Simulation summary

W(110) (clean surface), bis(diethylamino)silane adsorbed on a full inhibitor layer of butanethiol (bound by BuSH → C4H9* + S* + ½ H2; 2.7 per nm²), surface cell area 1.48 nm²; transition-state theory on r2SCAN+rVV10 (remark: not checked against measurements; with estimated vibrations); Ea(molecular desorption, 250 °C) in the Arrhenius rate law 0.80 eV; log10(A_des / s⁻¹) for molecular desorption at 250 °C 18.9; base-10 logarithm of the rate constant for desorption of the intact molecule in s⁻¹ at 150 °C 9.3; base-10 logarithm of the rate constant for desorption of the intact molecule in s⁻¹ at 250 °C 11.2; base-10 logarithm of the rate constant for desorption of the intact molecule in s⁻¹ at 350 °C 12.4
amorphous SiO₂ film surface with an areal OH density of 4.1/nm², dicobalt hexacarbonyl tert-butylacetylene adsorbed, surface cell area 1.45 nm²; transition-state theory on HSE06-D3(BJ)//r2SCAN+rVV10 (remark: not checked against measurements; one patch of a glass that a learned potential made; the slab has a lower form); Ea(molecular desorption, 250 °C) in the Arrhenius rate law 1.05 eV; base-10 logarithm of the rate constant for desorption of the intact molecule in s⁻¹ at 150 °C 7.0; base-10 logarithm of the rate constant for desorption of the intact molecule in s⁻¹ at 250 °C 9.4; base-10 logarithm of the rate constant for desorption of the intact molecule in s⁻¹ at 350 °C 11.0; base-10 logarithm of the rate constant for desorption of the intact molecule in s⁻¹ at 450 °C 12.1
amorphous HfO₂ film surface with an areal OH density of 6.7/nm², tetrakis(dimethylamido)hafnium adsorbed on a full inhibitor layer of hexamethyldisilazane (bound by SiMe3(NHSiMe3) + H* → SiC3H9* + SiC3H11N; 2.5 per nm²), less one molecule per cell,, surface cell area 1.19 nm²; transition-state theory on optB88-vdW//r2SCAN+rVV10 (remark: not checked against measurements; one patch of a glass that a learned potential made; with estimated vibrations); Ea(molecular desorption, 250 °C) in the Arrhenius rate law 1.22 eV; base-10 logarithm of the rate constant for desorption of the intact molecule in s⁻¹ at 150 °C 4.6; base-10 logarithm of the rate constant for desorption of the intact molecule in s⁻¹ at 250 °C 7.4; base-10 logarithm of the rate constant for desorption of the intact molecule in s⁻¹ at 350 °C 9.2
amorphous Si₂N₂O slab bearing NH₂ (1.7 nm⁻²), OH (3.4 nm⁻²) and NH (3.4 nm⁻²), Si2H6 adsorbed, surface cell area 1.18 nm²; transition-state theory on r2SCAN+rVV10 (remark: not checked against measurements; one patch of a glass that a learned potential made; the slab has a lower form); Ea(molecular desorption, 250 °C) in the Arrhenius rate law 0.35 eV; log10(A_des / s⁻¹) for molecular desorption at 250 °C 15.7; base-10 logarithm of the rate constant for desorption of the intact molecule in s⁻¹ at 150 °C 11.4; base-10 logarithm of the rate constant for desorption of the intact molecule in s⁻¹ at 250 °C 12.2; base-10 logarithm of the rate constant for desorption of the intact molecule in s⁻¹ at 350 °C 12.8; base-10 logarithm of the rate constant for desorption of the intact molecule in s⁻¹ at 450 °C 13.1
bare C54-TiSi2(001), tricarbonyl(trimethylenemethane)ruthenium adsorbed on a full inhibitor layer of bis(dimethylamino)dimethylsilane (bound by SiMe2(NMe2)2 → SiC4H12N* + C2H6N*; 1.3 per nm²), less one molecule per cell,, 1.57 nm² cell; transition-state theory on optB88-vdW//r2SCAN+rVV10 (remark: not checked against measurements; the slab has a lower form; with estimated vibrations); Ea(molecular desorption, 250 °C) in the Arrhenius rate law 1.95 eV; base-10 logarithm of the rate constant for desorption of the intact molecule in s⁻¹ at 150 °C -4.0; base-10 logarithm of the rate constant for desorption of the intact molecule in s⁻¹ at 250 °C 0.4; base-10 logarithm of the rate constant for desorption of the intact molecule in s⁻¹ at 350 °C 3.4
clean (110)-oriented NiAl surface, aniline adsorbed, surface cell area 0.92 nm²; transition-state theory on optB88-vdW//r2SCAN+rVV10 (remark: not checked against measurements); Ea(molecular desorption, 250 °C) in the Arrhenius rate law 0.95 eV; base-10 logarithm of the rate constant for desorption of the intact molecule in s⁻¹ at 150 °C 6.1; base-10 logarithm of the rate constant for desorption of the intact molecule in s⁻¹ at 250 °C 8.3; base-10 logarithm of the rate constant for desorption of the intact molecule in s⁻¹ at 350 °C 9.8; base-10 logarithm of the rate constant for desorption of the intact molecule in s⁻¹ at 450 °C 10.8
AlN(0001) with 75% of the surface Al atoms bearing NH₂ and 25% bearing NH₃, (dimethylamino)trimethylsilane adsorbed, surface cell area 1.00 nm²; transition-state theory on r2SCAN+rVV10 (remark: not checked against measurements; the polar slab has an unscreened field); Ea(molecular desorption, 250 °C) in the Arrhenius rate law 0.51 eV; log10(A_des / s⁻¹) for molecular desorption at 250 °C 17.4; base-10 logarithm of the rate constant for desorption of the intact molecule in s⁻¹ at 150 °C 11.2; base-10 logarithm of the rate constant for desorption of the intact molecule in s⁻¹ at 250 °C 12.4
non-crystalline Si₃N₄ with 4.3 surface NH₂ and 4.3 surface NH per square nanometer, PCl3 adsorbed, surface cell area 1.16 nm²; transition-state theory on r2SCAN+rVV10 (remark: not checked against measurements; one patch of a glass that a learned potential made; the adsorbed molecule has a nearly broken bond; the slab has a lower form); Ea(molecular desorption, 250 °C) in the Arrhenius rate law 0.78 eV; log10(A_des / s⁻¹) for molecular desorption at 250 °C 16.9; base-10 logarithm of the rate constant for desorption of the intact molecule in s⁻¹ at 150 °C 7.6; base-10 logarithm of the rate constant for desorption of the intact molecule in s⁻¹ at 250 °C 9.4; base-10 logarithm of the rate constant for desorption of the intact molecule in s⁻¹ at 350 °C 10.6; base-10 logarithm of the rate constant for desorption of the intact molecule in s⁻¹ at 450 °C 11.4
amorphous Al2O3 with 7.2 OH per nm², acetylacetone (enol) adsorbed, 1.11 nm² cell; transition-state theory on ωB97M-V//r2SCAN+rVV10 (remark: not checked against measurements; one patch of a glass that a learned potential made; the slab has a lower form); Ea(molecular desorption, 250 °C) in the Arrhenius rate law 1.38 eV; base-10 logarithm of the rate constant for desorption of the intact molecule in s⁻¹ at 150 °C 2.4; base-10 logarithm of the rate constant for desorption of the intact molecule in s⁻¹ at 250 °C 5.6; base-10 logarithm of the rate constant for desorption of the intact molecule in s⁻¹ at 350 °C 7.7; base-10 logarithm of the rate constant for desorption of the intact molecule in s⁻¹ at 450 °C 9.2
amorphous TiO₂ film surface with an areal OH density of 4.1/nm², H2 adsorbed on a full inhibitor layer of acetylacetone (enol) (bound by Hacac + OH* → C5H7O2* + H2O; 2.0 per nm²), surface cell area 1.46 nm²; transition-state theory on r2SCAN+rVV10 (remark: this method missed its lab check on layers' densities and losses; one patch of a glass that a learned potential made); Ea(molecular desorption, 250 °C) in the Arrhenius rate law 0.04 eV; log10(A_des / s⁻¹) for molecular desorption at 250 °C 13.3; base-10 logarithm of the rate constant for desorption of the intact molecule in s⁻¹ at 150 °C 12.9; base-10 logarithm of the rate constant for desorption of the intact molecule in s⁻¹ at 250 °C 13.0; base-10 logarithm of the rate constant for desorption of the intact molecule in s⁻¹ at 350 °C 13.0; base-10 logarithm of the rate constant for desorption of the intact molecule in s⁻¹ at 450 °C 13.1
Ru(0001) (clean surface), (cyclopentadienyl)tris(dimethylamido)hafnium adsorbed on a full inhibitor layer of thiophene (bound by thiophene → C4H4S*; 2.5 per nm²), surface cell area 1.57 nm²; transition-state theory on r2SCAN+rVV10 (remark: not checked against measurements; with estimated vibrations); Ea(molecular desorption, 250 °C) in the Arrhenius rate law 0.89 eV; log10(A_des / s⁻¹) for molecular desorption at 250 °C 19.1; base-10 logarithm of the rate constant for desorption of the intact molecule in s⁻¹ at 150 °C 8.5; base-10 logarithm of the rate constant for desorption of the intact molecule in s⁻¹ at 250 °C 10.6; base-10 logarithm of the rate constant for desorption of the intact molecule in s⁻¹ at 350 °C 11.9
bare TiN(100), WCl5 adsorbed on a full inhibitor layer of aniline (bound by aniline → C6H6N* + ½ H2; 4.5 per nm²), 1.78 nm² cell; transition-state theory on rev-vdW-DF2//r2SCAN+rVV10 (remark: not checked against measurements; its electronic state is in doubt; the adsorbed precursor is ionized, so this holds only at about one per cell; with estimated vibrations); Ea(molecular desorption, 400 °C) in the Arrhenius rate law 0.54 eV; base-10 logarithm of the rate constant for desorption of the intact molecule in s⁻¹ at 250 °C 11.7; base-10 logarithm of the rate constant for desorption of the intact molecule in s⁻¹ at 400 °C 12.9